Calculated properties

| compound | symmetry | system | method | average nearest-neighbor outward relaxation at the defect site [angstrom] | maximum change in position of a host atom [angstrom] |
|---|---|---|---|---|---|
| Re2MoO9 | Cmmm | neutral O vacancy (site 3 of 4), 24-atom cell | DFT-PBEsol | 0.101 | 0.101 |